r²SCAN predicts that a single interstitial Sb atom in a-Ti38B25N37 (geometry-optimized from the largest cavities, site average) (remark: not checked against measurements; a learned potential made the glass) has a dissolution energy relative to bulk Sb of 2.34 eV.

r²SCAN gives an extra Sb atom in amorphous La2O3 (charge +3, Fermi level at mid-gap, mean over cells' lowest sites) (remark: not checked against measurements; a learned potential made the glass; the glass settled further in some cells) a dissolution energy relative to bulk Sb of -0.47 eV and a formation energy with μ_Sb set to the energy of an isolated Sb atom of -3.01 eV.

PBEsol on r2SCAN geometries predicts that an interstitial Ga atom in cubic TiN (titanium nitride) (space group Fm-3m) (remark: not checked against measurements) has a dissolution energy of Ga, referenced to bulk Ga of 10.36 eV.

r²SCAN gives Mg interstitial in a-SiOCN with 11% H (q = +1, E_F = E_g/2 above the VBM, average of the lowest-energy sites of all cells) (remark: not checked against measurements; the glass is a bond-switching model; charge or spin leaves the guest in some cells; the glass settled further in some cells) a dissolution energy relative to bulk Mg of 0.25 eV and a formation energy with μ_Mg set to the energy of an isolated Mg atom of -1.46 eV.

DD-PBE0 on r2SCAN geometries gives the Ir interstitial defect in hydrogenated a-C with 36 at.% H (q = +1, E_F = E_g/2 above the VBM, average of the lowest-energy sites of all cells) (remark: not checked against measurements; the glass is a bond-switching model; charge or spin leaves the guest in some cells) a formation energy with μ_Ir set to the energy of an isolated Ir atom of -3.18 eV.

DD-PBE0 on r2SCAN geometries predicts that Ni interstitial in a-SiBCN with 8% H (q = +2, E_F = E_g/2 above the VBM, average of the lowest-energy sites of all cells) (remark: not checked against measurements; the glass is a bond-switching model; the guest binds to a flaw of the glass in some cells; an electronic state is unsure; the glass settled further in some cells; this method may prefer other sites) has a formation energy with μ_Ni set to the energy of an isolated Ni atom of -2.97 eV.

PBEsol on r2SCAN geometries predicts that an interstitial Re atom in hexagonal TaN (tantalum nitride) (space group P-62m) (remark: not checked against measurements; may not be converged with the cell's size) has a dissolution energy of Re, referenced to bulk Re of 9.29 eV.

RPBE on rescaled r2SCAN geometries gives P at a vacancy trap on the Au sublattice of cubic AuAl2 (purple plague) (space group Fm-3m) (P coordinated by 8 Al, vacancy formation energy included, P referenced to P2 gas and removed Au to elemental Au) (remark: not checked against measurements) a dissolution energy neglecting zero-point vibrations of 0.56 eV and a solution energy E_sol with r²SCAN ZPE of 0.57 eV.